Computed values

| Formula | Symmetry | System | Method | Formation energy [eV] |
|---|---|---|---|---|
| trigonal Hf₃Sn₂S₅Se₅ | P3m1 | neutral S antisite on the Sn site (S_Sn) (site 2 of 2), vs. pure elements, 45 atoms/cell | rVV10 | 2.03 |
| ScRhIn5 | P4/mmm | neutral Rh vacancy, 28-atom cell, from the pure elements | r2SCAN+D3(BJ) | 1.78 |